{"formula": "magnesium zinc selenide (MgZn7Se8)", "sg": "Pm, no. 6", "xc": "DFT-PBEsol", "ρ_calc [g/cm3]": 5.046, "mean nearest-neighbor separation [angstrom]": 2.449, "unit-cell edge length a [angstrom]": 6.944, "b-axis length [angstrom]": 4.008, "unit-cell parameter c [angstrom]": 13.17, "β angle of the conventional unit cell [deg]": 90.02}
{"formula": "Pd", "sg": "Fm-3m", "case": "-3% biaxial strain in the (001) plane", "xc": "DFT (LDA)", "density of states N(E) averaged over approximately E_F ± 0.2 eV [states/eV per atom]": 1.955, "mean Fermi speed [10⁵ m/s]": 3.225, "ΔE vs. the undeformed cell [meV atom⁻¹]": 14.99, "⟨σ_∥⟩ (tension positive) [GPa]": -6.513}
{"formula": "In3PAsSb", "sg": "Imm2", "xc": "r2SCAN+D3(BJ)", "lowest optical-branch frequency at the BZ center (negative for an imaginary mode) [cm-1]": 39.15}
{"formula": "Bi1 Ge3 Sb5 Te12", "case": "2D slab", "xc": "DFT-r2SCAN", "mean nearest-neighbor separation [angstrom]": 2.979, "geometric thickness (center to center of the outermost atoms) [angstrom]": 10.85, "unit-cell edge length a [angstrom]": 7.432, "average distance from the Ge site to its 6 nearest neighbors [angstrom]": 3.000}
{"formula": "Ge3 N8 Si3", "sg": "C2, no. 5", "case": "under biaxial strain of -1.2% in the (010) plane", "xc": "HSE06@PBE", "calculated E_g [eV]": 4.32}
{"formula": "Ge1 Si1", "sg": "P3m1, no. 156", "xc": "GFN1-xTB (tight binding)", "bulk modulus B [GPa]": 76}
{"formula": "cadmium tin zinc oxide (Cd2SnZnO4)", "sg": "Amm2, no. 38", "xc": "DFT-PBEsol", "remark": "doubtful: it includes the strain energy of another functional's geometry", "E_form [eV/atom]": -1.05}
{"formula": "MgZn5O6", "sg": "P3m1", "xc": "DFT-PBEsol", "bulk modulus B [GPa]": 140}
{"formula": "hafnium zirconium niobium oxide (Hf2ZrNbO8)", "sg": "Pmm2, no. 25", "xc": "r2SCAN+rVV10", "remark": "doubtful: the average over energy may be far from the value at the Fermi level itself, and can even change the other way", "density of states N(E) averaged over approximately E_F ± 0.4 eV [states/eV per atom]": 0.255}
{"formula": "Zr3Al3C5", "sg": "P63/mmc", "xc": "r2SCAN+SOC", "E_form [eV/atom]": -0.75}
{"formula": "cubic ZnIn2S4", "sg": "Fd-3m, no. 227", "xc": "PET-OMat-S (machine-learned potential)", "G_VRH [GPa]": 29.56, "Young's modulus (Voigt–Reuss–Hill average) [GPa]": 77.23, "C11 [GPa]": 90.37, "C12 [GPa]": 54.46, "C44 [GPa]": 41.29, "Hill-averaged Poisson ratio": 0.306}
{"formula": "24R-SiC", "case": "under biaxial strain of +2.4% in the (10-10) plane", "xc": "DFT-PBE", "unit-cell edge length a [angstrom]": 3.097, "unit-cell parameter c [angstrom]": 62.18, "ρ_calc [g/cm3]": 3.046, "mean nearest-neighbor separation [angstrom]": 1.903, "distance from carbon to the closest atom in its first coordination shell [angstrom]": 1.902, "d_max from C to its first coordination shell [angstrom]": 1.944, "observed": "unstrained SiC (21R, R3m): a = 3.08, c = 52.89 Å; unstrained SiC (phase not stated): density 3.2 g/cm³ (fibre)"}